First-principles data

Formula  Method  Remark  Energy per unit area to separate the interface into unrelaxed slabs [J/m²]  Height of the monolayer above the substrate surface [angstrom]  Contact work function [eV]  Sheet-induced vacuum level shift [eV]
ML arsenene supported on Hf(0001)  r²SCAN+rVV10  the sheet didn't stay whole  3.409  2.25  4.615  -0.063
ML MoS2 supported on TiS2  r²SCAN+rVV10  -  0.282  3.299  5.981  -0.158